Simulation summary

r²SCAN gives a Ga atom (neighbours O at 1.81, 1.83 and 1.85 Å; H at 1.64 Å; nearest metal Zn at 2.74 Å; 1.64 Å from the defect) at an O vacancy holding one H (charge -1; as H on metal; the missing O was bonded to 2 Ga and 1 Zn; nearest metals Ga at 1.8 Å, Ga at 1.9 Å, Zn at 2.4 Å, Zn at 3.1 Å and Zn at 3.3 Å) in InGaZnO4 in a low-density amorphous state at 5.24 g/cm³ (remark: such values missed their lab check; a learned potential made the glass; metals trap two of the electrons, and in HSE06 such forms are almost never as stable as charge +1) a quadrupole coupling C_Q of ⁷¹Ga of -9.1 MHz and a field-gradient asymmetry η of 0.32.
r2SCAN with semicore states predicts that a Ga atom (bonded to 4 O at 1.80 to 1.93 Å) in amorphous Ga2O3 (defect-free, quenched sample 1) (remark: such values missed their lab check; a learned potential made the glass) has a quadrupole coupling C_Q of ⁷¹Ga of -18.6 MHz.